First-principles data

compound, symmetry, case, experimental value, method, remark, result
rock-salt KCl, Fm-3m, -, "band gap 8.5 eV (NaCl structure, approximate value)", GGA-PBE, -, calculated band gap 5.32 eV
NaYS2, R-3m, -, -, DFT-LDA, doubtful, electron effective mass 0.50 m_e
BiSbSTe2, -, "Sn(Bi) center in a sheet, substituted fraction x = 1/4", -, HSE06 hybrid DFT, -, calculated widest gap near the Fermi level 0.460 eV; calculated gap between filled and empty levels 0.000 eV
CoNi2Si6, "Immm, orthorhombic", "(100) surface plane, film 7.6 angstroms in thickness", -, GGA-PBEsol, -, density of states within about 0.2 eV of the Fermi level 0.277 states/eV per atom
Rb2Au2IBr5, "P1, triclinic", -, -, MS2, -, electron effective mass 0.15 m_e
LiAlH4 (lithium aluminium hydride), "P-43m, cubic", "(110) surface plane, film 8.5 angstroms in thickness", -, DFT-LDA, -, electron affinity 3.30 eV
ScAlTaVO8, I-4, -, -, LDA+U, doubtful: the cell and its end members may not have kept one structure, energy of mixing from Sc2TaVO8 and Al2TaVO8 in the I-4 structure 70.24 meV/atom
TiTaSi4, "C2, monoclinic", "Zr(Ti) center, substituted fraction x = 1/5", -, DFT-LDA, -, density of states within about 0.4 eV of the Fermi level 0.413 states/eV per atom
TiSi (titanium monosilicide), "Cmmm, orthorhombic", "Ge(Si) center, 25% Ge-doped, under +1.2% (100) epitaxial strain", -, GGA-PBE, -, density of states within about 0.4 eV of the Fermi level 0.597 states/eV per atom
NiCuSe2S2, P2/m, "(110) surface, 11.6 Å film", -, GGA-PBEsol, -, work function 5.01 eV
CsAuIBr2, "Fmmm, orthorhombic", -, -, PBE+D3(BJ), doubtful: it includes the strain energy of another functional's geometry, formation energy -1.03 eV/atom
CrFeB2, Pmc21, "(010) surface, 8.1 Å film", -, GGA-PBEsol, -, magnetic moment 0.63 μB/atom
VTaS4, Cmmm, -, -, MACE-MPA-0 (machine-learned potential), -, volume 19.0 Å³/atom
TiO2 (titanium dioxide), "P3_121, trigonal", "(10-11) surface plane, film 3.9 angstroms in thickness", "TiO2 (anatase, I41/amd): ionisation energy 7.3 eV (valence band maximum relative to vacuum)", GGA-PBEsol, -, ionization potential 7.47 eV
Al5GaN4P2, "P31m, trigonal", -, -, PET-OMat-S (machine-learned potential), -, volume 13.7 Å³/atom
Ta2C (tantalum hemicarbide), -, "slab model of the (10-10) surface, thickness ~11 Å, Nb replacing the outermost Ta atoms", -, GGA-PBEsol, -, work function 3.29 eV